CaCo<sub>3</sub>Cu<sub>5</sub> intermetallic in Amm2 by r²SCAN (remark: the magnetic order is undecided) → highest magnetic moment on any atom 1.96 μB, J<sub>s</sub> 0.52 T, magnitude of the spin polarization at the Fermi level 36 %, energy by which FM order is favored over the best competing order 0.0 meV per magnetic atom
Zn<sub>2</sub>Ni<sub>2</sub>O<sub>3</sub>(O<sub>2</sub>) in R-3m by r2SCAN+U → highest magnetic moment on any atom 1.66 μB, J<sub>s</sub> 0.00 T, energy by which FM order is favored over the best competing order -12.3 meV per magnetic atom
copper nickel tungsten oxide (Cu<sub>2</sub>NiWO<sub>5</sub>) in P-1 by r2SCAN+U → highest magnetic moment on any atom 1.61 μB, J<sub>s</sub> 0.00 T, energy by which FM order is favored over the best competing order -9 meV per magnetic atom
pseudobrookite Fe<sub>2</sub>TiO<sub>5</sub> by r²SCAN → highest magnetic moment on any atom 3.77 μB, J<sub>s</sub> 0.00 T, energy by which FM order is favored over the best competing order -183 meV per magnetic atom
Mn<sub>3</sub>Rh<sub>4</sub>O<sub>11</sub>H in P-6m2 by r²SCAN (remark: the magnetic order is undecided) → highest magnetic moment on any atom 2.94 μB, J<sub>s</sub> 0.00 T, magnitude of the spin polarization at the Fermi level 0.00 %
iron scandium gallium oxide (FeSc<sub>2</sub>GaO<sub>6</sub>) in Pna2<sub>1</sub> by r2SCAN+U → highest magnetic moment on any atom 3.92 μB, J<sub>s</sub> 0.00 T, energy by which FM order is favored over the best competing order -2.1 meV per magnetic atom
PaFe<sub>2</sub> intermetallic in Fd-3m by r²SCAN → highest magnetic moment on any atom 2.31 μB, J<sub>s</sub> 0.71 T, magnitude of the spin polarization at the Fermi level 27 %
La<sub>2</sub>NbAg intermetallic in Pmma by r²SCAN → highest magnetic moment on any atom 0.40 μB, J<sub>s</sub> 0.00 T, magnitude of the spin polarization at the Fermi level 0.00 %, energy by which FM order is favored over the best competing order -4 meV per magnetic atom